Simulation summary

Ni3Rh3Ta2 (space group Pmmm) by r²SCAN → N(EF) including spin-orbit coupling 0.53 per eV per atom, binding energy per atom relative to free atoms (SOC included) 6.06 eV atom⁻¹
breathing pyrochlore Cr4InLiS8 by r2SCAN + SOC → μ_orb of Cr (spins ∥ a) -0.019 Bohr magnetons
C8H8CuF6N4Sb (space group P-1) by r2SCAN+rVV10 → electron effective mass at 28° from the a axis 20 m_e
MoSc2 (space group C2/m) by r²SCAN → magnetisation μ0M 0.11 T, spin polarization P at the Fermi energy 43 %
BiIr4S8 (space group C2/m) by r²SCAN → bulk modulus 121 GPa
AsHO5Zn2 (space group Pnnm) by r²SCAN → size of the As NMR quadrupolar coupling CQ 13.5 MHz, As NQR frequency ν_NQR (highest line) 7.79 MHz
AgCu3Ta4O12 (space group Im-3) by r²SCAN → average volume per atom 11.1 Å³/atom
Ag2SnTe3 (space group Imm2) by r2SCAN+rVV10 → modulus of rigidity (G) 11.5 GPa, elastic modulus 31.6 GPa, Poisson's coefficient ν 0.38, density 6.03 g/cc, B 43.3 GPa, Ranganathan–Ostoja-Starzewski anisotropy index 1.4
Ru2TaZr (space group P4/mmm) by r²SCAN → Im ε_inter at ħω = 3 eV 24, Im ε_inter at ħω = 5 eV 15
CInTi6 (space group R-3) by r²SCAN → main component Vzz of the EFG tensor at Ti -5.25 ×10²¹ V/m², Ti-site field-gradient asymmetry parameter 0.37, size of the Ti NMR quadrupolar coupling CQ 31.4 MHz, Ti NQR frequency ν_NQR (highest line) 6.63 MHz, main component Vzz of the EFG tensor at In 2.90 ×10²¹ V/m², In-site field-gradient asymmetry parameter 0.00
Ba2Bi3O2Sr4 (space group I4/mmm) by r2SCAN+rVV10 → elastic constant C11 56.4 GPa, elastic constant C12 38.7 GPa, elastic constant C13 23.8 GPa, elastic constant C33 60.9 GPa, elastic constant C44 15.1 GPa, elastic constant C66 38.6 GPa
Hf8Rh3Ag (space group P4/mmm) by r²SCAN → modulus of rigidity (G) 61.5 GPa, elastic modulus 162 GPa, Poisson's coefficient ν 0.31, density 13.4 g/cc, B 145 GPa, Ranganathan–Ostoja-Starzewski anisotropy index 0.28